DFT results

## Ta$_2$Sr$_3$O$_8$ in No. 166
HSE06 hybrid DFT results
volume: 16 Å³ per atom

## Mo$_3$TaCN in No. 44
DFT (PBEsol) results
volume: 12 Å³ per atom